Computed values

At the MACE-MPA-0 (machine-learned potential) level, tetragonal NbVCo2Sb2 (P-4m2) shows a VRH shear modulus G of 65.72 GPa, a VRH Young's modulus of 172.2 GPa, an elastic stiffness constant C11 of 238.1 GPa, an elastic stiffness constant C12 of 115.5 GPa, an elastic stiffness constant C13 of 99.25 GPa and an elastic stiffness constant C33 of 258.9 GPa. At the PBEsol level, orthorhombic Sc3Ni6Zn2In (Immm) shows a VRH shear modulus G of 47.67 GPa, a VRH Young's modulus of 128.3 GPa, a highest Γ-point phonon frequency of the simulation cell of 278.0 cm^-1, a mixing energy relative to ScNi2In and ScNi2Zn in the Fm-3m structure of 9.146 meV atom⁻¹, a Voigt-Reuss-Hill Poisson ratio ν_VRH of 0.345 and a longitudinal acoustic velocity (polycrystalline average) of 5.225 km/s.